Computed values

## reaction 1/3 Ru3(CO)12(g) + 4 O3(g) → Ru(s) + 4 CO2(g) + 4 O2(g)
r2SCAN+rVV10//rev-vdW-DF2 results
remark: this method missed its lab check, putting depositions too far uphill
electronic energy of reaction: -16.70 eV
reaction free energy ΔG(T = 200 °C, pi = 1 bar for each gas): -18.85 eV
reaction free energy ΔG(T = 300 °C, pi = 1 bar for each gas): -19.32 eV
reaction free energy ΔG(T = 400 °C, pi = 1 bar for each gas): -19.77 eV